Computed values

hexagonal Zr5CSb3 in P6_3/mcm, No. 193, r2SCAN-relaxed structure by r2SCAN with spin–orbit coupling + Boltzmann transport with a constant relaxation time (remark: the same calculation in r2SCAN missed its lab check on Hall coefficients for a constant mean free path) -> initial slope dρ_H/dB of the ordinary Hall resistivity for B ∥ a at 295 K (negative if electron-like) -4.00 ×10⁻¹⁰ m³/C, normal Hall coefficient at 295 K in a weak magnetic field parallel to c (negative for n-type conduction) -25.4 ×10⁻¹⁰ m³/C, direction-averaged initial slope dρ_H/dB of the ordinary Hall resistivity at 295 K (negative if electron-like) -11.1 ×10⁻¹⁰ m³/C
tetragonal-phase HfO2 (P42/nmc) with substitutional nitrogen on 3.12% of the anion sublattice and 1.56% of oxygen sites left empty as compensating vacancies, fully relaxed Hf32O61N2 supercell by DFT-LDA (remark: not checked against measurements) -> mean high-frequency relative permittivity 5.33
wet-chemical oxidation of silicon by an aqueous HF/H2O2 mixture as modeled at the Si-Si bond of the SiH(SiH3)2-SiH3 cluster, 3 further explicit waters, etchant at 1 mol/L, its parts already together, an alternative to the lowest path found, one-step oxidation by r2SCAN-D4/SMD//B3LYP-D4 (remark: this method missed its lab check) -> ΔG‡ at 25 °C (maximum rise in G from the reactants or any prior minimum) 85.0 kJ/mol
cubic zinc sulfide ZnS in F-43m, No. 216, shear displacement of 1/2[1-10] across the (111) slip plane, shuffle set by LDA on r2SCAN geometries (remark: not checked against measurements) -> unstable stacking energy, atoms relaxed only perpendicular to the fault plane 995 mJ/m²
anatase TiO2, interstitial manganese atom (Mn_i), in the energetically most favorable arrangement on its migration route by HSE06 hybrid DFT (remark: the supercell may bias an open shell's anisotropy; not checked against measurements) -> lowest principal value of the force dipole tensor at defect charge q = +3, Fermi level at the top of the valence band (positive when it dilates the crystal) 9.8 eV, second-largest principal value of the elastic dipole tensor Pij at q = +3 with the Fermi level at the valence band edge (positive sign for expansion) 18.4 eV, most positive principal value of the elastic dipole tensor for charge state +3, Fermi level pinned at the VBM (positive for an expansive defect) 18.8 eV
decomposition of chemisorbed or physisorbed NH2NH to surface-bound NHNH and H on Hf/N-terminated HfN(100) by optB88-vdW//rev-vdW-DF2 (remark: not checked against measurements; the program warned about an electronic state) -> energy of reaction with all species adsorbed separately -0.43 eV
glassy InGaZnO4, O atom (bonded to 1 In and 3 Ga; 2.39 Å from the defect) at interstitial H (charge -1; as H on metal; nearest metals Ga at 1.6 Å, Ga at 2.6 Å, In at 2.7 Å, Zn at 2.9 Å and Ga at 3.0 Å) by r2SCAN meta-GGA (remark: such values missed their lab check; a learned potential made the glass; usually not the lowest form at this charge) -> ¹⁷O quadrupole coupling C_Q (eQV_zz/h) -1.72 MHz, asymmetry parameter η of the electric field gradient tensor 0.50
C2H2 on clean Si(100)-p(2×2) with buckled dimers, molecular adsorbate, areal density 0.85 nm⁻² by r2SCAN+rVV10 -> slab deformation energy 0.36 eV, adsorbate preparation energy 2.61 eV, interaction term of the adsorption energy, with adsorbate and surface in their deformed geometries -6.01 eV, E_ads,nl (nonlocal dispersion part of the adsorption energy) -0.13 eV, change in zero-point energy upon adsorption 0.11 eV, highest adsorbate harmonic frequency 3114 cm^-1